Calculated properties

formula; symmetry; system; theory; theoretical band gap [eV]
trigonal ScInGa2O6; P-3m1; +1% biaxial strain parallel to (0001); LDA; 1.96